Computed values

Task: estimate the r²SCAN+rVV10 result for monoclinic ordered BaTe0.2S0.8 (space group C2/m) (at 600 K).
Answer: lattice thermal conductivity along the a axis 1.4 W/(m K), κ_ph ∥ b 1.7 W/(m K) and κ_ph ∥ c 1.5 W/(m K)

Q: What does DFT (r2SCAN) give for Y4Al2O9 (space group P21/c) (at 300 K)?
A: The lattice thermal conductivity along the a axis is 2.3 W/(m K), the κ_ph ∥ b is 2.5 W/(m K) and the κ_ph ∥ c is 1.8 W/(m K).

Task: estimate the DFT (r2SCAN) result for Ca2HoTaO6 (space group P21/c) (at 600 K).
Answer: κ_lat 1.8 W/(m K), isotopically pure κ_ph 1.8 W/(m K), κ_ph with boundary scattering for 100 nm grains 1.7 W/(m K), lattice thermal diffusivity (D_lat) 0.61 mm²/s, C_V per unit volume 3.00 MJ/(m³ K) and C_v-weighted anharmonic phonon linewidth as % of frequency 7.4

Q: What does r²SCAN+rVV10 give for trigonal ordered MoSe1.5S0.5 (space group P3m1) (at 600 K)?
A: The κ_lat is 19 W/(m K), the isotopically pure κ_ph is 20 W/(m K), the κ_ph with boundary scattering for 100 nm grains is 11 W/(m K), the lattice thermal diffusivity (D_lat) is 9.4 mm²/s, the C_V per unit volume is 2.02 MJ/(m³ K) and the C_v-weighted anharmonic phonon linewidth as % of frequency is 0.60.

Q: What does r²SCAN+rVV10 give for monoclinic MnPSe4 (space group C2/m) (at 300 K) (remark: metallic, and in good metals electrons carry most of the heat; the lattice part leaves out scattering by electrons, so may be too high)?
A: The κ_lat is 9.3 W/(m K), the isotopically pure κ_ph is 9.5 W/(m K), the κ_ph with boundary scattering for 100 nm grains is 6.0 W/(m K), the lattice thermal diffusivity (D_lat) is 5.1 mm²/s, the C_V per unit volume is 1.82 MJ/(m³ K) and the C_v-weighted anharmonic phonon linewidth as % of frequency is 1.7.

Q: What does DFT (r2SCAN) give for BaMg3Sn2 (space group C2/m) (at 300 K) (remark: metallic, and in good metals electrons carry most of the heat; the lattice part leaves out scattering by electrons, so may be too high)?
A: The κ_lat is 2.1 W/(m K), the isotopically pure κ_ph is 2.1 W/(m K), the κ_ph with boundary scattering for 100 nm grains is 1.5 W/(m K), the lattice thermal diffusivity (D_lat) is 1.5 mm²/s, the C_V per unit volume is 1.37 MJ/(m³ K) and the C_v-weighted anharmonic phonon linewidth as % of frequency is 2.1.

Task: estimate the DFT (r2SCAN) result for hexagonal Sm3MnAlS7 (space group P6_3) (at 600 K).
Answer: κ_lat 1.0 W/(m K), isotopically pure κ_ph 1.1 W/(m K), κ_ph with boundary scattering for 100 nm grains 0.87 W/(m K), lattice thermal diffusivity (D_lat) 0.56 mm²/s, C_V per unit volume 1.87 MJ/(m³ K) and C_v-weighted anharmonic phonon linewidth as % of frequency 5.3

Task: estimate the DFT (r2SCAN) result for monoclinic Cu2CdSiSeS3 (space group Cm) (at 300 K).
Answer: κ_lat 3.9 W/(m K), isotopically pure κ_ph 3.9 W/(m K), κ_ph with boundary scattering for 100 nm grains 1.7 W/(m K), lattice thermal diffusivity (D_lat) 2.1 mm²/s, C_V per unit volume 1.87 MJ/(m³ K) and C_v-weighted anharmonic phonon linewidth as % of frequency 3.2

Q: What does r²SCAN+U give for tetragonal CuCoAlO4 (space group P4_122) (at 600 K)?
A: The κ_lat is 12 W/(m K), the isotopically pure κ_ph is 12 W/(m K), the κ_ph with boundary scattering for 100 nm grains is 7.2 W/(m K), the lattice thermal diffusivity (D_lat) is 3.1 mm²/s, the C_V per unit volume is 3.88 MJ/(m³ K) and the C_v-weighted anharmonic phonon linewidth as % of frequency is 1.7.

Task: estimate the r²SCAN+U result for triclinic Cr(SeO3)F (space group P-1) (at 300 K).
Answer: κ_lat 8.7 W/(m K), isotopically pure κ_ph 8.8 W/(m K), κ_ph with boundary scattering for 100 nm grains 5.6 W/(m K), lattice thermal diffusivity (D_lat) 3.4 mm²/s, C_V per unit volume 2.55 MJ/(m³ K) and C_v-weighted anharmonic phonon linewidth as % of frequency 1.5

Task: estimate the r²SCAN+rVV10 result for LiZnPSe4 (space group I-4) (at 600 K).
Answer: lattice thermal conductivity along the a axis 1.1 W/(m K), κ_ph ∥ b 1.1 W/(m K) and κ_ph ∥ c 1.4 W/(m K)

Task: estimate the DFT (r2SCAN) result for rhombohedral Cs4CaMg3F12 (space group R-3m) (at 600 K).
Answer: lattice thermal conductivity along the a axis 0.96 W/(m K), κ_ph ∥ b 0.96 W/(m K) and κ_ph ∥ c 1.5 W/(m K)